rev-vdW-DF2 predicts that SiCl$_{2}$SiCl$_{3}$* → SiCl$_{3}$* + SiCl$_{2}$* on the Ni/Si-terminated NiSi(010) surface (b < a < c) (remark: the saddle has no imaginary mode on a rigid slab) has a d$_{TS}$(Si–Si) of the breaking bond of 2.79 Å, a q$_{Bader}$(ads) at the TS of -0.86 e and a ΔZPE‡ (forward) of -0.02 eV.
rev-vdW-DF2 predicts that the reaction Si3H8* → SiH3SiH2* + SiH3* on Ni-terminated δ-Ni2Si(100) (axes b < a < c) precovered with 5.7 CO per nm² (1.05 nm² of surface per periodic cell) (remark: the barrier may be too high, as the path starts above the reactants' lowest state) has a d$_{TS}$(Si–Si) of the breaking bond of 3.73 Å, a magnitude of the TS imaginary frequency with the slab atoms held fixed of 84 cm-1, a q$_{Bader}$(ads) at the TS of 0.20 e and a ΔZPE‡ (forward) of 0.02 eV.